optB88-vdW on rev-vdW-DF2 geometries run on clean rutile SnO₂ (110) surface, ordered monolayer of the carboxylic acid C12H22O2 (R-COOH → RCOO* + H*, R = undec-10-enyl, H* on a surface anion) (remark: not checked against measurements; sensitive to the slab's thickness; a small difference, which magnifies errors) finished: reaction energy per added molecule (on going from 2.33 to 3.11 per nm², negative if favourable) = -3.0 eV
rev-vdW-DF2 run on pristine (001) facet of monoclinic-phase HfO₂, ordered monolayer of the thiol C6HF5S (R-SH → RS* + H*, R = pentafluorophenyl, H* on a surface anion) (remark: not checked against measurements; the surface may rebuild to a lower form; a small difference, which magnifies errors; at one density or more, includes a rearrangement of the surface) finished: reaction energy per added molecule (on going from 2.53 to 3.79 per nm², negative if favourable) = -1.3 eV
r2SCAN+rVV10 on rev-vdW-DF2 geometries run on bare GaN(10-10) surface, ordered monolayer of the phosphonic acid C10H6F17O3P (R-PO(OH)2 → RPO3H* + H*, R = 1H,1H,2H,2H-perfluorodecyl, H* on a surface anion) (remark: not checked against measurements; a small difference, which magnifies errors; at one density or more, protons moved, so the layer isn't quite the equation's product) finished: reaction energy per added molecule (on going from 2.03 to 2.43 per nm², negative if favourable) = -5.8 eV, reaction energy per added molecule (on going from 2.43 to 3.04 per nm², negative if favourable) = -6.9 eV
r2SCAN+rVV10 on rev-vdW-DF2 geometries run on bare CoSi2(111), ending in a Si-Co-Si trilayer, ordered monolayer of the thiol C6H6S (R-SH → RS* + ½ H2, R = phenyl) (remark: not checked against measurements; a small difference, which magnifies errors) finished: reaction energy per added molecule (on going from 3.28 to 4.10 per nm², negative if favourable) = -1.2 eV
r2SCAN+rVV10 on rev-vdW-DF2 geometries run on bare (111)-oriented silver surface, ordered monolayer of the sulfonic acid C12H26O3S (R-SO3H → RSO3* + ½ H2, R = dodecyl) (remark: not checked against measurements; a small difference, which magnifies errors) finished: reaction energy per added molecule (on going from 3.47 to 3.97 per nm², negative if favourable) = -2.4 eV, reaction energy per added molecule (on going from 3.97 to 4.63 per nm², negative if favourable) = -2.4 eV
optB88-vdW on rev-vdW-DF2 geometries run on bare WC(0001), ending in W, ordered monolayer of the carboxylic acid C11H5F17O2 (R-COOH → RCOO* + ½ H2, R = 1H,1H,2H,2H-perfluorodecyl) (remark: not checked against measurements; a small difference, which magnifies errors; at one density or more, a carboxylate has bent over, and binds through its carbon too) finished: reaction energy per added molecule (on going from 2.28 to 2.73 per nm², negative if favourable) = -3.7 eV, reaction energy per added molecule (on going from 2.73 to 3.42 per nm², negative if favourable) = -3.0 eV
BEEF-vdW on rev-vdW-DF2 geometries run on bare (0001)-oriented cobalt surface, ordered monolayer of the carboxylic acid C7H5F9O2 (R-COOH → RCOO* + ½ H2, R = 1H,1H,2H,2H-perfluorohexyl) (remark: not checked against measurements; a small difference, which magnifies errors) finished: reaction energy per added molecule (on going from 2.72 to 3.17 per nm², negative if favourable) = -1.9 eV, reaction energy per added molecule (on going from 3.17 to 3.81 per nm², negative if favourable) = -1.0 eV
BEEF-vdW on rev-vdW-DF2 geometries run on bare RuAl(110) surface, ordered monolayer of the alkyne C8H6 (R-C≡CH → RCC* + ½ H2, R = phenyl) (remark: not checked against measurements; r2SCAN+rVV10's magnetism here may be an artefact; a small difference, which magnifies errors) finished: reaction energy per added molecule (on going from 3.19 to 3.99 per nm², negative if favourable) = -2.5 eV
rev-vdW-DF2 run on bare NiAl(110) surface, ordered monolayer of the phosphonic acid C4H11O3P (R-PO(OH)2 → RPO3* + H2, R = butyl) (remark: not checked against measurements; a small difference, which magnifies errors; at one density or more, the molecules pull a cation off the surface, and may etch it) finished: reaction energy per added molecule (on going from 3.46 to 4.33 per nm², negative if favourable) = 0.5 eV
BEEF-vdW on rev-vdW-DF2 geometries run on bare α-Al₂O₃(0001) slab, ordered monolayer of the carboxylic acid C8H8O2 (R-COOH → RCOO* + H*, R = benzyl, H* on a surface anion) (remark: not checked against measurements; a small difference, which magnifies errors) finished: reaction energy per added molecule (on going from 2.56 to 3.41 per nm², negative if favourable) = -2.3 eV
BEEF-vdW on rev-vdW-DF2 geometries run on bare (111)-oriented nickel surface, ordered monolayer of the carboxylic acid C13H26O2 (R-COOH → RCOO* + ½ H2, R = dodecyl) (remark: not checked against measurements; a small difference, which magnifies errors) finished: reaction energy per added molecule (on going from 3.85 to 4.81 per nm², negative if favourable) = -1.3 eV, reaction energy per added molecule (on going from 4.81 to 5.50 per nm², negative if favourable) = 0.0 eV
BEEF-vdW on rev-vdW-DF2 geometries run on anatase-type TiO₂ with a clean exposed (101) plane, ordered monolayer of the carboxylic acid C7H5F9O2 (R-COOH → RCOO* + H*, R = 1H,1H,2H,2H-perfluorohexyl, H* on a surface anion) (remark: not checked against measurements; a small difference, which magnifies errors) finished: reaction energy per added molecule (on going from 2.07 to 2.58 per nm², negative if favourable) = -1.7 eV, reaction energy per added molecule (on going from 2.58 to 3.45 per nm², negative if favourable) = -1.1 eV
BEEF-vdW on rev-vdW-DF2 geometries run on bare MgO(100) surface, ordered monolayer of the phosphonic acid C4H11O3P (R-PO(OH)2 → RPO3H* + H*, R = butyl, H* on a surface anion) (remark: not checked against measurements; a small difference, which magnifies errors; at one density or more, protons moved, so the layer isn't quite the equation's product; at one density or more, the molecules pull a cation off the surface, and may etch it) finished: reaction energy per added molecule (on going from 3.79 to 4.55 per nm², negative if favourable) = -4.6 eV
optB88-vdW on rev-vdW-DF2 geometries run on bare (110)-oriented copper surface, ordered monolayer of the amine C6H7N (R-NH2 → RNH2*, R = phenyl) (remark: not checked against measurements; a thicker slab binds a little more weakly; a small difference, which magnifies errors) finished: reaction energy per added molecule (on going from 3.19 to 3.72 per nm², negative if favourable) = -1.2 eV, reaction energy per added molecule (on going from 3.72 to 4.46 per nm², negative if favourable) = -0.8 eV
r2SCAN+rVV10 on rev-vdW-DF2 geometries run on bare (111)-oriented rhodium surface, ordered monolayer of the sulfonic acid C4H10O3S (R-SO3H → RSO3* + ½ H2, R = butyl) (remark: not checked against measurements; a small difference, which magnifies errors) finished: reaction energy per added molecule (on going from 3.22 to 4.02 per nm², negative if favourable) = -1.7 eV, reaction energy per added molecule (on going from 4.02 to 4.60 per nm², negative if favourable) = -1.6 eV
rev-vdW-DF2 run on bare TiN(100) surface, ordered monolayer of the phosphonic acid C11H26NO3P (R-PO(OH)2 → RPO3H* + ½ H2, R = 11-aminoundecyl) (remark: not checked against measurements; a small difference, which magnifies errors) finished: reaction energy per added molecule (on going from 3.20 to 3.74 per nm², negative if favourable) = -4.5 eV, reaction energy per added molecule (on going from 3.74 to 4.48 per nm², negative if favourable) = -4.3 eV
BEEF-vdW on rev-vdW-DF2 geometries run on bare Au(111), ordered monolayer of the thiol C6H5F9S (R-SH → RS* + ½ H2, R = 1H,1H,2H,2H-perfluorohexyl) (remark: not checked against measurements; without the metal adatoms that real thiolates bind; without the herringbone reconstruction; a small difference, which magnifies errors) finished: reaction energy per added molecule (on going from 2.29 to 2.75 per nm², negative if favourable) = -0.4 eV, reaction energy per added molecule (on going from 2.75 to 3.43 per nm², negative if favourable) = -0.9 eV
BEEF-vdW on rev-vdW-DF2 geometries run on clean θ-TaN(0001) (Ta-terminated), ordered monolayer of the phosphonic acid C10H6F17O3P (R-PO(OH)2 → RPO3H* + ½ H2, R = 1H,1H,2H,2H-perfluorodecyl) (remark: not checked against measurements; the uncoated surface has a lower, rebuilt form; a small difference, which magnifies errors; at one density or more, a head's P has sunk onto the metal, so it's no plain phosphonate; at one density or more, a packing that reacted further is lower, so the layer may not last; at one density or more, a proton has passed between the heads, so the equation gives their average form) finished: reaction energy per added molecule (on going from 3.36 to 3.84 per nm², negative if favourable) = -6.1 eV
rev-vdW-DF2 run on bare (10-10)-oriented ruthenium surface, ordered monolayer of the carboxylic acid C13H26O2 (R-COOH → RCOO* + ½ H2, R = dodecyl) (remark: not checked against measurements; a small difference, which magnifies errors) finished: reaction energy per added molecule (on going from 3.49 to 4.36 per nm², negative if favourable) = -3.1 eV
r2SCAN+rVV10 on rev-vdW-DF2 geometries run on bare Ta(110), ordered monolayer of the amine C10H6F17N (R-NH2 → RNH2*, R = 1H,1H,2H,2H-perfluorodecyl) (remark: not checked against measurements; a small difference, which magnifies errors) finished: reaction energy per added molecule (on going from 2.61 to 3.26 per nm², negative if favourable) = -1.6 eV, reaction energy per added molecule (on going from 3.26 to 3.72 per nm², negative if favourable) = -2.0 eV
BEEF-vdW on rev-vdW-DF2 geometries run on bare (110)-oriented tungsten surface, ordered monolayer of the carboxylic acid C8H8O2 (R-COOH → RCOO* + ½ H2, R = benzyl) (remark: not checked against measurements; a small difference, which magnifies errors) finished: reaction energy per added molecule (on going from 3.54 to 4.04 per nm², negative if favourable) = -0.7 eV
optB88-vdW on rev-vdW-DF2 geometries run on bare AlN(10-10), ordered monolayer of the phosphonic acid C11H23O3P (R-PO(OH)2 → RPO3H* + H*, R = undec-10-enyl, H* on a surface anion) (remark: not checked against measurements; a small difference, which magnifies errors; at one density or more, protons moved, so the layer isn't quite the equation's product; at one density or more, the molecules pull a cation off the surface, and may etch it) finished: reaction energy per added molecule (on going from 3.24 to 4.32 per nm², negative if favourable) = -4.4 eV
rev-vdW-DF2 run on bare RuO₂(110) surface, ordered monolayer of the carboxylic acid C19H38O2 (R-COOH → RCOO* + H*, R = octadecyl, H* on a surface anion) (remark: not checked against measurements; r2SCAN+rVV10's magnetism here may be an artefact; a small difference, which magnifies errors; at one density or more, without spin, though the layer may be magnetic) finished: reaction energy per added molecule (on going from 2.55 to 3.40 per nm², negative if favourable) = -3.0 eV
optB88-vdW on rev-vdW-DF2 geometries run on bare (111)-oriented iridium surface, ordered monolayer of the sulfonic acid C8H18O3S (R-SO3H → RSO3* + ½ H2, R = octyl) (remark: not checked against measurements; a thicker slab probably binds a little more strongly; a small difference, which magnifies errors) finished: reaction energy per added molecule (on going from 3.93 to 4.49 per nm², negative if favourable) = -1.7 eV, reaction energy per added molecule (on going from 4.49 to 5.24 per nm², negative if favourable) = -0.8 eV